{"formula": "monoclinic PtNi₃ (010) surface", "sg": "C2/m", "case": "5.2 Å film", "xc": "GGA-PBEsol", "density of states within about 0.2 eV of the Fermi energy [states/eV per atom]": 1.928, "spin polarisation in the vicinity of the Fermi level [%]": -78.14, "largest single-site spin moment (m_max) [Bohr magnetons]": 0.852}
{"formula": "tetragonal Ti₂Ir₂Sn", "sg": "P4/mbm", "case": "neutral Vac_Sn defect, 30-atom cell", "xc": "GGA-PBEsol", "density of states within about 0.4 eV of the Fermi energy [states/eV per atom]": 0.570}
{"formula": "triclinic V₂Mo₁₃ (001) surface", "sg": "P1̄", "case": "12.7 Å film", "xc": "r²SCAN", "workfunction [eV]": 3.75}
{"formula": "HfZr2TaN4", "sg": "P-6m2", "case": "neutral Zr-on-Hf antisite, 32-atom cell", "xc": "r²SCAN", "density of states within about 0.4 eV of the Fermi energy [states/eV per atom]": 0.316}
{"formula": "TiMo2NbC4", "sg": "P-1", "case": "neutral Nb-on-Mo antisite, 32-atom cell", "xc": "r²SCAN", "mean outward relaxation of the nearest neighbours around the defect [Å]": 0.010, "maximum change in position of a host atom [Å]": 0.057}
{"formula": "L10 NbIr", "case": "W_Ir defect, 1 in 16", "xc": "optB88-vdW", "remark": "doubtful: it includes the strain energy of another functional's geometry", "substitution energy [eV]": 2.01}
{"formula": "trigonal InGa₂N₂As (112̄0) surface", "sg": "P3m1", "case": "3.6 Å film", "xc": "HSE", "electron affinity (EA) [eV]": 3.21}
{"formula": "hexagonal Sc₃RuAl₃Sn₂ (101̄0) surface", "sg": "P6̄2m", "case": "12.0 Å film", "xc": "PBEsol+DMFT", "computed band gap Eg [eV]": 0.00}